At the B2GP-PLYP-D3(BJ)//ωB97X-D3(BJ) level, gaseous VO(OMe) (name: methoxooxovanadium) (remark: not checked against measurements) shows an adiabatic ionisation energy of 7.35 eV, a vertical electron affinity of 1.02 eV, an adiabatic electron affinity (AEA) of 1.19 eV and an anion vertical detachment energy of 1.26 eV.

According to r²SCAN-D4//ωB97X-D3(BJ), gaseous AsF2Br (name: bromodifluoroarsine) (remark: not checked against measurements) has an adiabatic ionisation energy of 10.90 eV, an adiabatic electron affinity (AEA) of 1.45 eV and an anion vertical detachment energy of 3.41 eV.

According to ωB97M-V//ωB97X-D3(BJ), gaseous BCl3(PH3) (name: trichloro(phosphine)boron) (remark: not checked against measurements; DFT may falsely share the charge between the ion's pieces) has an IE_ad (cation made up of loosely associated fragments) of 9.42 eV.

At the ωB97M-V//ωB97X-D3(BJ) level, gaseous Co(SiCl3)(CO)2 (name: dicarbonyl(trichlorosilyl)cobalt) (remark: not checked against measurements; a ground state's spin is unsure) shows an adiabatic ionisation energy of 7.17 eV and an adiabatic electron affinity (AEA) of 2.52 eV.